Nb2WReSe8 [Pmm2], neutral Re-on-Nb antisite (site 2 of 2), 24-atom host supercell, chemical potentials taken from the elemental phases by rVV10 → formation enthalpy 1.06 eV
CoGa2 (100) surface [I4/mmm], 7.9 Å thick film by DFT (r2SCAN) → work function Φ 4.59 eV
Al4NAs3 [C2], neutral interstitial H atom, 48-atom supercell by HLE17 → near-Fermi-level density of states (DOS, window half-width ≈ 0.4 eV) 0.158 states/eV per atom
Ir3ZnGa2 (110) surface [P4/mmm], 4.3 Å thick film by hybrid DFT (HSE06) → work function Φ 4.89 eV
T′-La2CuO4, La-site Na, 1-in-10 replacement by MACE-MPA-0 (machine-learned potential) → ΔE_sub 7.63 eV
La2AgF8 [C2/m] by optB88-vdW → near-Fermi-level density of states (DOS, window half-width ≈ 0.4 eV) 0.250 states/eV per atom
Mg2Cd3S5 [R3m], neutral Mg vacancy (site 1 of 2), 30-atom cell by r²SCAN+rVV10 → total spin moment ms of the cell 1.984 μB, highest spin magnetic moment among all atomic sites 0.351 μB
Sc2Zr3Ni2 (001) surface [C2/m], 15.0 Å thick film by DFT (r2SCAN) → work function Φ 3.12 eV
CaBi2O6 [P-31m] by SCAN+rVV10 (remark: doubtful: it includes the strain energy of another functional's geometry) → E_f -1.46 eV/atom
Ca3Zn [Pnma] by DFT (r2SCAN) → near-Fermi-level density of states (DOS, window half-width ≈ 0.4 eV) 0.975 states/eV per atom
ordered In0.2Ga0.8As0.6Sb0.4 (11-20) surface [R3m], 4.2 Å thick film by hybrid DFT (HSE06) → calculated direct band gap 2.147 eV
PtCu3Al [R3m], neutral Cu vacancy (next to 3 Al and 9 Cu), 35-atom supercell by DFT (PBEsol) → near-Fermi-level density of states (DOS, window half-width ≈ 0.4 eV) 0.403 states/eV per atom
NaLiMnBr4 [I-4] by PET-OMat-S (machine-learned potential) → compression modulus 8 GPa
Pb6S5Te [P2/m] by OFR2 → calculated direct band gap 0.409 eV
ordered InP0.5As0.5 (100) surface [Pca2_1], 10.9 Å thick film by HSEsol → electron affinity χ 4.31 eV
SrNiCuSi (11-20) surface [R3m], 10.1 Å thick film by hybrid DFT (HSE06) (remark: doubtful: it includes the strain energy of another functional's geometry) → surface energy 1.15 J m⁻²
Cu2AlBSe4 [I-4], B-site Ge, 1-in-4 replacement by r²SCAN+rVV10 → ΔE_sub 0.78 eV
BaO, (10-10)-oriented slab, slab thickness of about 8 Å by DFT (PBEsol) → ionization potential (IP) 2.85 eV
Ta5B2Si [Fmmm], Si-site In, 1-in-4 replacement by WC (remark: doubtful: it includes the strain energy of another functional's geometry) → ΔE_sub 3.58 eV
La2Ir4RhGe3 [P-4m2] by HSE12s → near-Fermi-level density of states (DOS, window half-width ≈ 0.4 eV) 0.420 states/eV per atom
cubic BaSi2, Ba-site Zr, 1-in-8 replacement by DFT (r2SCAN) → unit cell dimension a 6.648 Å, mean distance between the dopant and its 8 nearest neighbours 3.114 Å, volume change per atom -3.922 %
Ir7Rh2 (11-20) surface [P-31m], 9.4 Å thick film by TM → near-Fermi-level density of states (DOS, window half-width ≈ 0.2 eV) 1.192 states/eV per atom
Sr4Li4CuAg3O8 [Pm] by SevenNet-0 (machine-learned potential) (remark: doubtful: the cell and its end members may not have kept one structure) → E_mix (ref. SrLiCuO2 and SrLiAgO2, both P-4m2) -2.653 meV/atom
Ir3RuO8 [R-3] by DFT (r2SCAN) → E_f -0.94 eV/atom